Crystal & Case & Functional & Remark & Result \\
\hline
reaction Ir(Me-amd)* → Ir* + Me-amd* on Al/Ir-terminated IrAl(110) & Me-amd: N,N'-dimethylacetamidinate & harmonic transition-state theory on optB88-vdW//rev-vdW-DF2 & the same calculation in rev-vdW-DF2 missed its lab check on barriers & log10 of the forward rate constant in s⁻¹ (200 °C) 6.0; log10 of the forward rate constant in s⁻¹ (300 °C) 6.8; log10 of the forward rate constant in s⁻¹ (400 °C) 7.4; log10 of the backward rate constant in s⁻¹ (300 °C, per site at unit coverages) 10.3 \\
reaction Al(CH3CH(CH2)CH3)(CH3CH(CH3)O)* → Al(CH3CH(CH2)CH3)* + CH3CH(CH3)O* on Al-terminated γ-TiAl(110) & - & harmonic transition-state theory on RPBE//rev-vdW-DF2 & - & log10 of the forward rate constant in s⁻¹ (200 °C) 5.7; log10 of the forward rate constant in s⁻¹ (300 °C) 6.8; log10 of the forward rate constant in s⁻¹ (400 °C) 7.6; log10 of the backward rate constant in s⁻¹ (300 °C, per site at unit coverages) 7.6 \\
the reaction SiCl3CH3* → CH3* + SiCl3* on Ru(0001) & - & harmonic transition-state theory on rev-vdW-DF2 & this method missed its lab check on barriers; further bonds break past the saddle & log10 of the forward rate constant in s⁻¹ (200 °C) 7.3; log10 of the forward rate constant in s⁻¹ (300 °C) 8.1; log10 of the forward rate constant in s⁻¹ (400 °C) 8.6; log10 of the backward rate constant in s⁻¹ (300 °C, per site at unit coverages) -4.5; log10 of the reaction probability per collision from the gas (300 °C) -2.7 \\
reaction Sc(Me-amd)* → Sc* + Me-amd* on Al/Sc-terminated Al3Sc(111) & Me-amd: N,N'-dimethylacetamidinate & harmonic transition-state theory on r2SCAN+rVV10//rev-vdW-DF2 & the same calculation in rev-vdW-DF2 missed its lab check on barriers & log10 of the forward rate constant in s⁻¹ (200 °C) -9.9; log10 of the forward rate constant in s⁻¹ (300 °C) -6.1; log10 of the forward rate constant in s⁻¹ (400 °C) -3.5; log10 of the backward rate constant in s⁻¹ (300 °C, per site at unit coverages) 5.5 \\
bromine transfer from adsorbed MoOBr₂ to the Si-terminated (101̄1) surface of hexagonal MoSi₂ to form adsorbed MoOBr & - & harmonic transition-state theory on optB88-vdW//rev-vdW-DF2 & the same calculation in rev-vdW-DF2 missed its lab check on barriers & log10 of the forward rate constant in s⁻¹ (200 °C) 4.6; log10 of the forward rate constant in s⁻¹ (300 °C) 5.9; log10 of the forward rate constant in s⁻¹ (400 °C) 6.9 \\
the reaction (EtCp)* + O* → cyclo[C(CHCH3)CHCHCHCH]* + OH* on Ir(111) & - & harmonic transition-state theory on r2SCAN+rVV10//rev-vdW-DF2 & the same calculation in rev-vdW-DF2 missed its lab check on barriers; the barrier may be too low, as DFT didn't follow the whole path & log10 of the forward rate constant in s⁻¹ (200 °C, per site at unit coverages) 2.3; log10 of the forward rate constant in s⁻¹ (300 °C, per site at unit coverages) 4.2; log10 of the forward rate constant in s⁻¹ (400 °C, per site at unit coverages) 5.5; log10 of the backward rate constant in s⁻¹ (300 °C, per site at unit coverages) 0.8 \\
the reaction SiIN(C(CH3)(NCH3))(CH3)* → Me-amd* + SiI* on Si-terminated NiSi2(111) & Me-amd: N,N'-dimethylacetamidinate & harmonic transition-state theory on RPBE//rev-vdW-DF2 & a lower path, on which other bonds change too, may exist & log10 of the forward rate constant in s⁻¹ (200 °C) 4.3; log10 of the forward rate constant in s⁻¹ (300 °C) 5.9; log10 of the forward rate constant in s⁻¹ (400 °C) 7.0; log10 of the backward rate constant in s⁻¹ (300 °C, per site at unit coverages) 4.0 \\
CH₃CHCHC* → CH₃CCHC* + H* on Co/Si-terminated CoSi(100) & - & harmonic transition-state theory on r2SCAN+rVV10//rev-vdW-DF2 & the same calculation in rev-vdW-DF2 missed its lab check on barriers; the slab's lower magnetic state isn't used & log10 of the forward rate constant in s⁻¹ (200 °C) 6.9; log10 of the forward rate constant in s⁻¹ (300 °C) 8.0; log10 of the forward rate constant in s⁻¹ (400 °C) 8.8; log10 of the backward rate constant in s⁻¹ (300 °C, per site at unit coverages) 8.3 \\
HCOOH(ads) → HCO(ads) + OH(ads) on Br-covered Mo(110), initial Br coverage 5.3 atoms nm⁻² & slab area 1.12 × 10⁻¹⁴ cm² per cell & harmonic transition-state theory on rev-vdW-DF2 & this method missed its lab check on clean surfaces' barriers; the layer rearranges into a higher form than its reference, and a lower one may exist & log10 of the forward rate constant in s⁻¹ (200 °C) 10.8; log10 of the forward rate constant in s⁻¹ (300 °C) 11.2; log10 of the forward rate constant in s⁻¹ (400 °C) 11.5; log10 of the backward rate constant in s⁻¹ (300 °C, per site at unit coverages) -1.7 \\
the reaction CH3C* → CH3* + C* on Si-terminated ZrSi2(021) (axes c < a < b) & - & harmonic transition-state theory on rev-vdW-DF2 & this method missed its lab check on barriers & log10 of the forward rate constant in s⁻¹ (200 °C) -3.0; log10 of the forward rate constant in s⁻¹ (300 °C) -0.2; log10 of the forward rate constant in s⁻¹ (400 °C) 1.7; log10 of the backward rate constant in s⁻¹ (300 °C, per site at unit coverages) -4.4 \\
the reaction Rh(CH2CHCH2)3* + H* → Rh(CH2CHCH2)2* + CH3CHCH2* on Rh(111) & - & harmonic transition-state theory on r2SCAN+rVV10//rev-vdW-DF2 & the same calculation in rev-vdW-DF2 missed its lab check on barriers; only an estimate, as no saddle converged; the slab's lower magnetic state isn't used & log10 of the forward rate constant in s⁻¹ (200 °C, per site at unit coverages) 7.6; log10 of the forward rate constant in s⁻¹ (300 °C, per site at unit coverages) 8.4; log10 of the forward rate constant in s⁻¹ (400 °C, per site at unit coverages) 9.1; log10 of the backward rate constant in s⁻¹ (300 °C, per site at unit coverages) -12.1 \\
the reaction CH3O* → HCHO* + H* on W(110) & - & harmonic transition-state theory on r2SCAN+rVV10//rev-vdW-DF2 & the same calculation in rev-vdW-DF2 missed its lab check on barriers & log10 of the forward rate constant in s⁻¹ (200 °C) 5.0; log10 of the forward rate constant in s⁻¹ (300 °C) 6.3; log10 of the forward rate constant in s⁻¹ (400 °C) 7.3; log10 of the backward rate constant in s⁻¹ (300 °C, per site at unit coverages) 0.3 \\
CH₃CH₂CHC* → CH₃CHCHC* + H* on Ni/Si-terminated NiSi(111) & - & harmonic transition-state theory on r2SCAN+rVV10//rev-vdW-DF2 & the same calculation in rev-vdW-DF2 missed its lab check on barriers & log10 of the forward rate constant in s⁻¹ (200 °C) 1.2; log10 of the forward rate constant in s⁻¹ (300 °C) 3.3; log10 of the forward rate constant in s⁻¹ (400 °C) 4.8; log10 of the backward rate constant in s⁻¹ (300 °C, per site at unit coverages) 2.4 \\
surface reaction SiHOCH(CH₂N(CH₃)₂)(CH₃)(ads) → SiOCH(CH₂N(CH₃)₂)(CH₃)(ads) + H(ads) on δ-Ni₂Si(100) (Ni termination, b < a < c setting) & - & harmonic transition-state theory on rev-vdW-DF2 & this method missed its lab check on barriers; no saddle, as the path falls straight to the products & log10 of the forward rate constant in s⁻¹ (200 °C) 10.9; log10 of the forward rate constant in s⁻¹ (300 °C) 11.3; log10 of the forward rate constant in s⁻¹ (400 °C) 11.6; log10 of the backward rate constant in s⁻¹ (300 °C, per site at unit coverages) 10.3 \\
reaction Al(iPr-amd)(C2H5)* → Al(iPr-amd)* + C2H5* on Al/Co-terminated CoAl(110) & iPr-amd: N,N'-diisopropylacetamidinate & harmonic transition-state theory on r2SCAN+rVV10//rev-vdW-DF2 & the same calculation in rev-vdW-DF2 missed its lab check on barriers; the slab's lower magnetic state isn't used & log10 of the forward rate constant in s⁻¹ (200 °C) 13.0; log10 of the forward rate constant in s⁻¹ (300 °C) 13.1; log10 of the forward rate constant in s⁻¹ (400 °C) 13.1; log10 of the backward rate constant in s⁻¹ (300 °C, per site at unit coverages) 5.8 \\
the reaction CO* → C* + O* on N-terminated ε-TaN(10-11) & - & harmonic transition-state theory on optB88-vdW//rev-vdW-DF2 & the same calculation in rev-vdW-DF2 missed its lab check on barriers & log10 of the forward rate constant in s⁻¹ (200 °C) 6.2; log10 of the forward rate constant in s⁻¹ (300 °C) 7.4; log10 of the forward rate constant in s⁻¹ (400 °C) 8.3; log10 of the backward rate constant in s⁻¹ (300 °C, per site at unit coverages) -5.3; log10 of the reaction probability per collision from the gas (300 °C) 0.0 \\